Calculated properties

At the DD-PBE0 level, K2Mg2SbBi in #99 shows a calculated bandgap of 1.34 eV.
According to HISS+SOC, intermetallic Mg3La3IrPd2 in #189 has a calculated bandgap of 0.00 eV.
At the GW (G0W0@HSE06) level, thortveitite (scandium disilicate) (at 10 GPa) shows a calculated bandgap of 8.16 eV.
At the GGA-PBEsol level, NbMnPd6 in P4/mmm (at 10 GPa) shows a calculated bandgap of 0.00 eV.